Simulation summary

At the HSE06-D3(BJ) on r2SCAN+rVV10 geometries level, one HCl molecule on suspended monolayer 1H-MoS<sub>2</sub> with a vacancy of one Mo atom and all six S atoms bonded to it (remark: r2SCAN+rVV10 missed its lab check on the few such cases measured; the empty opening is metastable; one such state, which may not be the lowest) shows a ΔE<sub>diss</sub> for dissociative adsorption, negative if exothermic from the free gas of -3.81 eV.